DFT results

Within r²SCAN, In2ThF6 (P-62m) is found to have a magnetic moment per atom of 0.00 Bohr magnetons per atom. Within strained cells' stresses (r2SCAN), CuAu3Ga2Al2Te8 (P-4, tetragonal) (temperature: 600, bands: hse06, carriers: holes, doping: 19) is found to have a longitudinal modulus M passed to AMSET of 84 GPa. Within HSE, YSi3O (P-3m1, trigonal) is found to have a theoretical energy band gap of 1.23 eV. Within Boltzmann equation in r2SCAN+rVV10, with Mn's mass set to 186.2, the manganese aluminum silicide MnAlSi (I4mm, tetragonal) (temperature: 300, grain: 20, mass of: Mn, mass: 186.2) is found to have a coherence fraction κ_C/(κ_P + κ_C) at room temperature from r2SCAN BTE calculations with one element's mass modified of 0.39 %, a 4-phonon to total scattering rate ratio τ_4ph⁻¹/τ_tot⁻¹ for heat-carrying modes with one element's mass rescaled (phonon BTE, r2SCAN, 300 K) of 2.3 %, a phonon MFP at 50% κ_L accumulation at room temperature from the r2SCAN BTE with the atomic mass of one element modified of 61.4 nm, a r2SCAN phonon thermal conductivity in the a direction at room temperature from Boltzmann transport theory with one element's mass artificially altered of 23.72 W m-1 K-1, a b-axis lattice thermal conductivity at room temperature (BTE, r2SCAN) with the atomic mass of one element changed of 23.72 W m-1 K-1 and a κ_L along c at room temperature (r2SCAN BTE, mass of one atomic species changed) of 21.88 W m-1 K-1. LaHS (P-6m2) was studied in HSE, where its theoretical smallest direct band-gap energy E_g,dir equals 3.45 eV. the iron oxide FeO (C2/m, monoclinic) was studied in HSE, where its theoretical energy band gap equals 1.72 eV. the lithium strontium yttrium oxide LiSr6Y2O9 (P-31m, trigonal) was studied in r²SCAN, where its K_0 equals 100 GPa. SiOS (P41) was studied in r²SCAN, where its G equals 16 GPa and its modulus of elasticity in tension equals 41 GPa. the copper gallium tin telluride CuGaSnTe4 (I-4, tetragonal) (temperature: 600, bands: hse06, carriers: electrons, doping: 19) was studied in AMSET without the carriers' screening of phonons (r2SCAN's bands fitted to HSE06's, with spin-orbit coupling), where its electron mobility at 600 K (AMSET) equals 80 cm² V⁻¹ s⁻¹, its second-best-axis μ_n at 600 K computed with AMSET equals 93 cm² V⁻¹ s⁻¹, its POP share of the total electron scattering rate at 600 K (pure crystal) equals 96 %, its 1/τ_POP (electrons, pure crystal, 600 K) equals 42.0 per ps, its AMSET carrier mobility at an n-type doping level of 10¹⁹ cm⁻³ and T = 600 K equals 62 cm² V⁻¹ s⁻¹ and its electrical conductivity at an electron concentration of 10¹⁹ cm⁻³ and 600 K (AMSET) equals 100 S/cm. Within r²SCAN, the titanium vanadium hydride TiVH3 (R3m, rhombohedral) is found to have a Fermi velocity (RMS average) of 2.52 10⁵ m/s, an ω_p,a of 2.32 eV, a b-axis plasma energy ħω_p of 2.32 eV and a plasma energy along the c direction of 1.64 eV. AlB2N3 (Imm2, orthorhombic) (temperature: 300) was studied in Boltzmann equation in r2SCAN, where its r2SCAN direction-averaged lattice thermal conductivity κ_L at room temperature equals 143.0 W m-1 K-1, its smallest eigenvalue of the κ_L tensor at room temperature (r2SCAN-BTE) equals 129.80 W m-1 K-1, its κ_ph anisotropy ratio (max/min, 300 K, r2SCAN-BTE) equals 1.27, its mean relative spectral width of the phonon modes at room temperature from Boltzmann transport theory at the r²SCAN level equals 0.22 % and its wave-like tunneling fraction of the lattice thermal conductivity at room temperature from the Boltzmann transport equation with r2SCAN equals 0.16 %. Within Meep, on r2SCAN, intermetallic DyLu3Hg4 (Im-3m, cubic) is found to have a contrast of the reticle's dense line/space pattern of 93.9 % and a two-pitch best-focus delta of the mask of 8.9 nm.